Calculated properties

monoclinic rubidium sodium neptunium oxide Rb3Na2NpO6 (C2/m, monoclinic), Mössbauer hyperfine parameters of 237Np / r2SCAN / Np Mössbauer shift δ (w.r.t. NpAl2) -81 mm/s / neptunium nuclear quadrupole coupling e²Qq 5.72 mm/s / Np-site V_zz 2.92 ×10²¹ V/m² / η of the EFG at Np 0.35
triclinic C22H20N6NiS4 (P-1, triclinic) / r2SCAN+rVV10 / m_h* (5° from b*) 12 mₑ / hole mass 3° off the a-axis 26 mₑ